When a 2D sheet of MoWS₂Se₂ (space group Cm) (1-layer) is calculated with PBEsol, the ionization energy is 5.5 eV.
When Pb₄TeSSe₂ (space group I4/mmm) is calculated with PBE (remark: doubtful: it includes the strain energy of another functional's geometry), the mixing enthalpy with respect to P4/mmm Pb₂SSe and P4/mmm Pb₂TeSe is 7.420 meV per atom.
We ran r2SCAN on the (112̄0) surface plane of AlLaH₆ (space group R3̄m) (16.1-Å-thick slab) and found that its electron affinity (EA) is 3.0 eV.
We ran PBE on the (100) surface plane of TiZrPbSrO₆ (space group I4̄) (5.7-Å-thick slab) and found that its electron affinity (EA) is 1.7 eV.
When TiSi2 (Fddd) is measured, the formation enthalpy is -42.9 kcal/mol (orthorhombic). When C54 titanium disilicide (space group Fddd) is calculated with SCAN (remark: doubtful: it includes the strain energy of another functional's geometry), the formation energy from the elements is -0.5 eV per atom.
We ran r2SCAN+rVV10 on H₄MgCdO₄ (space group C2/m) and found that its average volume per atom is 9 Å³/atom.
When ordered Na₁.₇₅Li₀.₂₅Se (space group P4̄3m) is calculated with r2SCAN+D3(BJ), the bulk modulus B0 is 29 GPa.
We ran r2SCAN on manganese copper nitride (space group R3̄m) (remark: not the ground state) and found that its magnetic moment is 2.0 Bohr magnetons per atom.
We ran r2SCAN on the (112̄0) surface plane of ordered Ga₀.₅Al₀.₅As (space group P3m1) (10.0-Å-thick slab) and found that its calculated E_gap is 1.7 eV.
When the (112̄0) surface plane of Si₂CGe (space group R3m) (5.2-Å-thick slab) is calculated with PBE, the D(E) averaged from about 0.2 eV below to about 0.2 eV above EF is 0.330 states/eV per atom.
We ran PBE on In₄AsN₃ (space group P4̄3m) and found that its lattice parameter a is 5.334 Å.
We ran revTPSS on a sheet of As4Se3S3 (remark: doubtful) and found that its electron affinity (EA) is 3.6 eV.
When the (010) surface plane of titanium orthosilicate (space group Cmmm) (15.7-Å-thick slab) is calculated with HSE03, the ionization energy is 8.4 eV.
When the (112̄0) surface plane of TaNaN₂ (space group R3̄m) (6.2-Å-thick slab) is calculated with r2SCAN, the average distance from each atom to its closest neighbor is 2.074 Å, the vertical distance between the film's topmost and bottommost nuclei is 5.027 Å and the min. internuclear distance is 1.915 Å.
When NaK₃Te₂O₈ (space group P3̄m1) is calculated with PBEsol, the me* is 0.54 m_0.
When a sheet of NbPtS4 is calculated with PBE, the WF is 5.3 eV.
We ran PBE on the (110) surface of B2 CoFe (space group Pm-3m) (9.9 Å film) (remark: doubtful: it includes the strain energy of another functional's geometry) and found that its γ_surf is 2.6 J/m2.
We ran PBEsol on an O atom occupying a N lattice site (O_{N}) (site 3 of 4) in NbHf₂CN₂ (space group Pmm2) (doped with 25% oxygen) and found that its lattice parameter a is 3.178 Å, its lattice constant b is 4.462 Å, its unit-cell parameter c is 9.627 Å, its mean distance between the dopant and its 6 nearest neighbours is 2.315 Å and its relative change in mean atomic volume is 0.608 %.
We ran HSEsol on an In atom occupying a Si lattice site (In_{Si}) (site 2 of 2) in ordered Si₂.₅Ge₀.₅N₄ (space group I4̄) (doped with 20% indium) and found that its calculated widest gap in the density of states around EF is 3.125 eV, its calculated HOMO-LUMO energy gap ΔEHL is 0.000 eV, its net spin magnetisation per cell is 1 Bohr magnetons and its max. atomic spin moment ms is 0.118 Bohr magnetons.
We ran PBEsol on VTa₂C₃ (space group Immm) and found that its lattice parameter a is 3.079 Å, its lattice constant b is 4.362 Å, its unit-cell parameter c is 9.212 Å, its ρ is 12.05 g cm⁻³, its average distance from each atom to its closest neighbor is 2.154 Å and its min. internuclear distance is 2.142 Å.
We ran PBE+D3(BJ) on a sheet of LaTe3 (space group Cmcm) (2 layers) and found that its average distance from each atom to its closest neighbor is 3.169 Å, its thickness t measured between outermost atomic centres is 22.50 Å and its mean interlayer distance is 13.04 Å.
When a neutral vacancy on the N sublattice (V_{N}) (site 2 of 2) in beta-silicon nitride (simulation box of 28 atoms) is calculated with PBE (remark: doubtful), the net spin magnetisation per cell is 0.500 Bohr magnetons and the max. atomic spin moment ms is 0.035 Bohr magnetons.
When a neutral vacancy on the Ti sublattice (V_{Ti}) (next to 4 C and 2 N) in Ti₂CN (space group P4/mmm) (simulation box of 32 atoms) is calculated with LDA, the D(E) averaged from about 0.4 eV below to about 0.4 eV above EF is 0.288 states/eV per atom.
We ran optB88-vdW on a neutral vacancy on the Al sublattice (V_{Al}) in AlCuAg (space group P3m1) (27-atom cell, μi = μi(pure element)) and found that its formation energy is 1.0 eV.
When RhLaAs (space group I4₁md) is calculated with revTPSS, the D(E) averaged from about 0.4 eV below to about 0.4 eV above EF is 0.590 states/eV per atom.
When an In atom occupying an Ag lattice site (In_{Ag}) in AuAg (space group R3̄m) (substitution level 1/16) is calculated with r2SCAN+D4, the D(E) averaged from about 0.4 eV below to about 0.4 eV above EF is 0.270 states/eV per atom.
We ran LDA on a P atom occupying a C lattice site (P_{C}) (site 2 of 5) in TiSi₄C₅ (space group R3m) (substitution level 1/20) (remark: doubtful: it includes the strain energy of another functional's geometry) and found that its substitution energy E_sub is 1.3 eV.
We ran PBEsol on the (100) surface plane of CoFeB₂ (space group I4̄m2) (7.3-Å-thick slab) and found that its γ_surf is 3.6 J/m2.
When the (110) surface plane of SnZnTi₂ (space group Pmmm) (9.5-Å-thick slab) is calculated with PBEsol, the WF is 4.3 eV.
When Ta₆NbHfSi₈ (space group Amm2) is calculated with LDA (VWN), the D(E) averaged from about 0.4 eV below to about 0.4 eV above EF is 0.440 states/eV per atom.
When a neutral vacancy on the O sublattice (v_{O}) (3-fold site) in shcherbinaite (vanadium pentoxide) (28-site supercell, μ_V at the V-rich limit) is calculated with LDA (remark: doubtful: it includes the strain energy of another functional's geometry), the formation energy is -1.2 eV.
We ran PBE on a neutral vacancy on the O sublattice (V_{O}) (site 2 of 4) in ordered Ge₀.₂₅Si₀.₇₅O₂ (space group P2/m) (48-atom cell, μi = μi(pure element)) and found that its formation energy is 4.0 eV.